{"compound": "NbAsTe", "space_group": "C2/m", "system": "Mo substituting for Nb, 1 in 10", "method": "r²SCAN+SOC", "remark": "doubtful: it includes the strain energy of another functional's geometry", "substitutional energy [eV]": 1.46}
{"compound": "Bi4STe5", "space_group": "P1", "system": "Sb substituting for Te (site 5 of 5), 1 in 15", "method": "HSE06+D3(BJ)", "remark": "doubtful: it includes the strain energy of another functional's geometry", "substitutional energy [eV]": 1.03}
{"compound": "SrLa2Bi9 intermetallic", "space_group": "P4/mmm, no. 123", "system": "Ge_{Bi} (site 2 of 4), 1 in 18", "method": "r²SCAN", "substitutional energy [eV]": 0.58}
{"compound": "niobium tungsten vanadium oxide (NbWV2O8)", "space_group": "Cm, no. 8", "system": "N_{O} (site 4 of 8), 1 in 24", "method": "GGA-PBEsol", "substitutional energy [eV]": 2.22}
{"compound": "β-Ti3Au", "system": "Pb_{Ti}, 1 in 24", "method": "optB88-vdW", "remark": "doubtful: it includes the strain energy of another functional's geometry", "substitutional energy [eV]": 1.39}
{"compound": "MgAl2O4", "space_group": "Cmcm", "system": "Na substituting for Al, 1 in 12", "method": "PET-OMat-S (machine-learned potential)", "substitutional energy [eV]": 7.66}
{"compound": "Ti3Pt2Zn intermetallic", "space_group": "Pmma, no. 51", "system": "Mg_{Ti} (next to 6 Pt, 4 Ti and 2 Zn), 1 in 12", "method": "r²SCAN", "substitutional energy [eV]": 0.68}
{"compound": "SnSe2 (tin(IV) selenide)", "system": "Bi_{Se} in a sheet, 1 in 24", "method": "PET-MAD-S 1.6 (machine-learned potential)", "substitutional energy [eV]": 1.88}
{"compound": "beta-Cr2N", "space_group": "P-31m", "system": "In substituting for Cr, 1 in 18", "method": "r²SCAN", "remark": "doubtful", "substitutional energy [eV]": 2.67}
{"compound": "ZrIBr2", "space_group": "Amm2, no. 38", "system": "Se_{Br} (site 1 of 3), 1 in 16", "method": "r²SCAN+D3(BJ)", "substitutional energy [eV]": 0.40}
{"compound": "Mo2C (dimolybdenum carbide)", "space_group": "P-31m, no. 162", "system": "Re_{Mo}, 1 in 18", "method": "MACE-MPA-0 (machine-learned potential)", "substitutional energy [eV]": 0.37}
{"compound": "titanium copper sulfide (TiCu3S4)", "space_group": "P-43m, no. 215", "system": "Se_{S}, 1 in 16", "method": "MACE-MPA-0 (machine-learned potential)", "substitutional energy [eV]": 0.18}
{"compound": "In4Al3P2As5", "space_group": "Cm, no. 8", "system": "Sn_{As} (site 1 of 5), 1 in 15", "method": "DFT-LDA", "remark": "doubtful: it includes the strain energy of another functional's geometry", "substitutional energy [eV]": 1.84}
{"compound": "Ba2Sn3S8", "space_group": "C2/m", "system": "Se substituting for S (site 2 of 3), 1 in 16", "method": "GAM", "remark": "doubtful: it includes the strain energy of another functional's geometry", "substitutional energy [eV]": 0.16}
{"compound": "niobium platinum boride (NbPtB)", "space_group": "Cmcm, no. 63", "system": "C_{B}, 1 in 10", "method": "r²SCAN", "substitutional energy [eV]": 1.72}
{"compound": "strontium tantalum oxide (SrTa4O11)", "space_group": "P6322, no. 182", "system": "Ag_{Ta} (site 1 of 2), 1 in 8", "method": "r²SCAN", "substitutional energy [eV]": 13.82}
{"compound": "copper zinc gallium telluride (CuZn2GaTe4)", "space_group": "I-42m, no. 121", "system": "As_{Te}, 1 in 20", "method": "r²SCAN", "remark": "doubtful", "substitutional energy [eV]": 0.79}
{"compound": "Ti3Mo3Ru7 intermetallic", "space_group": "R3m, no. 160", "system": "W_{Mo} (next to 4 Mo and 12 Ru), 1 in 12", "method": "r²SCAN", "substitutional energy [eV]": 0.09}
{"compound": "titanium indium nitride (Ti3InN)", "space_group": "R-3m, no. 166", "system": "Se_{N}, 1 in 7", "method": "r²SCAN", "remark": "doubtful: the cells may be in different spin or electronic states, so their differences needn't come from the stated change", "substitutional energy [eV]": 3.09}
{"compound": "Sc2Pd", "space_group": "Fd-3m", "system": "Mg substituting for Sc (14-fold site), 1 in 16", "method": "r²SCAN", "substitutional energy [eV]": 0.31}
{"compound": "scandium zirconium nitride (Sc4ZrN4)", "space_group": "I4/m, no. 87", "system": "In_{Sc}, 1 in 16", "method": "HSE", "substitutional energy [eV]": 4.71}
{"compound": "strontium calcium oxide (Sr2CaO3)", "space_group": "Fddd, no. 70", "system": "Na_{Ca}, 1 in 4", "method": "BLYP", "remark": "doubtful: it includes the strain energy of another functional's geometry", "substitutional energy [eV]": 4.37}
{"compound": "rubidium niobium chloride (Rb2NbCl6)", "space_group": "Fm-3m, no. 225", "system": "Sb_{Nb}, 1 in 4", "method": "PET-OMat-S (machine-learned potential)", "substitutional energy [eV]": 1.66}
{"compound": "yttrium tantalum nitride (YTaN2)", "space_group": "R-3m, no. 166", "system": "O_{N}, 1 in 14", "method": "r²SCAN", "substitutional energy [eV]": -1.51}
{"compound": "Pd4Ag5 intermetallic", "space_group": "C2/m, no. 12", "system": "Cu_{Pd} (next to 8 Ag and 4 Pd), 1 in 16", "method": "r²SCAN+SOC", "remark": "doubtful: it includes the strain energy of another functional's geometry", "substitutional energy [eV]": 0.23}
{"compound": "half-Heusler ScRhTe", "system": "Pt_{Rh}, 1 in 8", "method": "r²SCAN", "substitutional energy [eV]": 0.85}
{"compound": "wurtzite cadmium(II) sulfide", "system": "Re_{Cd}, 1 in 18", "method": "r²SCAN", "remark": "doubtful", "substitutional energy [eV]": 4.45}
{"compound": "Mg2CdSe2Te", "space_group": "Cm, no. 8", "system": "Hg_{Cd}, 1 in 6", "method": "GGA-PBEsol", "substitutional energy [eV]": 0.65}
{"compound": "thallium copper sulfide (TlCuS)", "space_group": "P4/nmm, no. 129", "system": "Pd_{Cu}, 1 in 8", "method": "PET-OMat-S (machine-learned potential)", "remark": "doubtful: it includes the strain energy of another functional's geometry", "substitutional energy [eV]": 0.12}
{"compound": "In2Ga6Se7S", "system": "Te_{Se} (site 1 of 7) in a sheet, 1 in 14", "method": "r²SCAN", "substitutional energy [eV]": 0.57}
{"compound": "calcium iridium rhodium germanide (Ca2IrRhGe4)", "space_group": "Amm2, no. 38", "system": "Bi_{Ge} (next to 1 Ge, 2 Ir and 1 Rh), 1 in 16", "method": "mBEEF", "remark": "doubtful: it includes the strain energy of another functional's geometry", "substitutional energy [eV]": 0.71}
{"compound": "chalcopyrite CuBSe2", "system": "Ge_{B}, 1 in 8", "method": "PET-OMat-S+D3(BJ) (machine-learned potential)", "substitutional energy [eV]": 0.74}